First-principles data

SnSiO4 [Cmmm], (010) surface, 6.4 Å film by LDA → surface formation energy 1.3 J m-2